First-principles data

Formula, Symmetry, Case, Functional, Remark, Result
YScPt4Al2, P-6m2, "neutral Pt vacancy (next to 3 Al, 4 Pt, 3 Sc and 1 Y), 32-atom cell, from the pure elements", HSE06, doubtful: it includes the strain energy of another functional's geometry, defect formation energy 2.65 eV
Sc4Ir2In, R-3m, "Pt substituting for Ir, 1 in 8", r2SCAN+SOC, doubtful: it includes the strain energy of another functional's geometry, energy of substitution -0.53 eV
Ag2SiTe3, Cmc2_1, -, HSE06, -, mean atomic volume 30.6 Å3/atom
CaCo2B2N, I4/mmm, "P_N center, 1 of 5 replaced", HSE06, -, DOS within ~0.4 eV of EF 0.201 states/eV per atom; spin polarisation of the electronic states near the Fermi level 1.90 %; total magnetization of the cell 7.445 Bohr magnetons; max. atomic spin moment ms 1.213 Bohr magnetons
Ag2Cr2SnS6(110) surface, C2/m, 10.3 Å thick layer, PBEsol, -, max. atomic spin moment ms 2.776 Bohr magnetons
Ba2CoN2, -, "film with its surfaces parallel to the (001) planes, slab thickness of about 13 Å, indexed in the ordered cell, N atoms nearest the surface replaced with O", HSE06, -, magnetization M 0.40 μ_B/atom
CsK2HSe2O8, Cm, -, HSE06, "doubtful: the cells may differ in a second way, such as a distortion that only some of them made, so their differences needn't come from the stated change", calculated energy band gap 5.76 eV
Nb2MoCu, P4/mmm, "Mo_Nb⁰ center, 32 atoms per supercell", HISS, -, DOS within ~0.4 eV of EF 0.590 states/eV per atom
Ba2TaNbO6, Fm-3m, "In_Ta center, 1 of 4 replaced", optB88-vdW, doubtful: it includes the strain energy of another functional's geometry, energy of substitution 3.41 eV
Pd2Cu5, C2/m, -, PET-OMat-S (machine-learned potential), -, bulk modulus 153 GPa
chalcopyrite magnesium silicon phosphide, -, "Nb_Mg center, 1 of 10 replaced", vdW-DF-cx, doubtful: it includes the strain energy of another functional's geometry, energy of substitution 2.54 eV
Ag2HgI4, I-42m, "(101) surface, 11.3 Å film", GAM, -, E_vac − E_VBM 5.91 eV
Ca3MoO6, R-3, "Ta_Mo center (site 2 of 2), 1 of 4 replaced", r²SCAN, -, energy of substitution -1.23 eV
Pd6InSb, P4/mmm, "In_Sb⁰ center, 32 atoms per supercell", rev-vdW-DF2, -, DOS within ~0.4 eV of EF 0.594 states/eV per atom
Sn2GeS2Se4, P3m1, "Bi substituting for Sn (next to 3 S and 3 Se), 1 in 8", HSE06+D3(BJ), doubtful: it includes the strain energy of another functional's geometry, energy of substitution 1.56 eV
Cd3Hg2Se4Te, P1, "Zn_Hg center (next to 2 Se and 2 Te), 1 of 6 replaced", r²SCAN, -, cell length a 4.397 Å; b-axis length 6.189 Å; length of lattice vector c 11.59 Å; ⟨d⟩ from the doped site to its 4 NNs 2.560 Å; atomic volume change ΔΩ/Ω0 -1.584 %